crystal & symmetry & functional & cell volume per atom [A^3/atom] \\
\hline
CdZn$_2$SSe$_2$ & C222, orthorhombic & DFT-r2SCAN & 21.2 \\
CsRbLi$_2$Cd$_2$Te$_4$ & C222, orthorhombic & PET-OMat-S (machine-learned potential) & 34.5 \\